At the HSE06 level, a mercury atom occupying a tin lattice site in cassiterite (SnO2) (charge 0, spin 1, about D2h symmetry, nucleus: Sn with 6 O at 2.04 to 2.07 Å, 3.75 Å from the atom with the most spin, mean of 4 alike) (remark: the isotropic part lacks core polarization) shows a tin-119 hyperfine tensor eigenvalue with the smallest absolute value of 36.1 MHz, an A(¹¹⁹Sn) principal value (middle in magnitude) of 42.6 MHz and an A(¹¹⁹Sn) principal value (largest in magnitude) of 43.1 MHz. According to HSE06, a complex of substitutional tin and substitutional magnesium in cubic diamond (C) (charge +1, spin 1/2, about Cs symmetry, nucleus: Sn with 6 C at 1.97 to 2.31 Å and 1 Mg at 2.26 Å, part of the defect, 1.99 Å from the atom with the most spin) (remark: the isotropic part lacks core polarization) has a tin-119 hyperfine tensor eigenvalue with the smallest absolute value of 726 MHz, an A(¹¹⁹Sn) principal value (middle in magnitude) of 865 MHz and an A(¹¹⁹Sn) principal value (largest in magnitude) of 883 MHz.